DFT results

Within r2SCAN+rVV10, a free-standing (100) slab of tetragonal (P42/nmc) Hf₀.₅Zr₀.₅O₂ with 8 cation layers (indices based on a 3.6 × 3.6 × 5.2 Å unit cell, alternating Hf/Zr layers, 1 NH substituted for O per 37 Å² on each side) (remark: not checked against measurements; the film left that phase as it relaxed, and what it became depends on the search) is found to have an average Bader charge on the cations of cation plane 1, counting inwards from the surface (mean of the two sides) of 2.58 e, an average Bader charge on the cations of cation plane 2, counting inwards from the surface (mean of the two sides) of 2.62 e, an average Bader charge on the cations of cation plane 3, counting inwards from the surface (mean of the two sides) of 2.65 e and an average Bader charge on the cations of cation plane 4, counting inwards from the surface (mean of the two sides) of 2.66 e.

a freestanding (011)-oriented monoclinic ZrO₂ (P21/c) thin film with a thickness of 8 cation layers (each surface carrying 2 added H₂O per 38 Å²) was studied in r2SCAN+rVV10 (remark: not checked against measurements), where its average Bader charge on the cations of cation plane 1, counting inwards from the surface (mean of the two sides) equals 2.68 e, its average Bader charge on the cations of cation plane 2, counting inwards from the surface (mean of the two sides) equals 2.68 e, its average Bader charge on the cations of cation plane 3, counting inwards from the surface (mean of the two sides) equals 2.67 e and its average Bader charge on the cations of cation plane 4, counting inwards from the surface (mean of the two sides) equals 2.67 e.

Within r2SCAN+rVV10, a freestanding (100)-oriented HfO₂ thin film 8 cation layers thick, cut from the ferroelectric orthorhombic Pca2_1 phase (polar c axis, 2 O replaced with F (2 F per O) on each face of a 25 Å² surface cell) (remark: not checked against measurements) is found to have an average Bader charge on the cations of cation plane 1, counting inwards from the surface (mean of the two sides) of 2.74 e, an average Bader charge on the cations of cation plane 2, counting inwards from the surface (mean of the two sides) of 2.66 e, an average Bader charge on the cations of cation plane 3, counting inwards from the surface (mean of the two sides) of 2.66 e and an average Bader charge on the cations of cation plane 4, counting inwards from the surface (mean of the two sides) of 2.66 e.